We ran r2SCAN (on a learned potential's structures, which DFT didn't relax again where its forces were small, with any size correction from that potential's own relaxations) on cubic spinel Zn2GeO4 (Fd-3m) (ion: Zn, by: vacancy, directions: 3) and found that its migration barrier for Zn by vacancies in all three directions is 0.37 eV.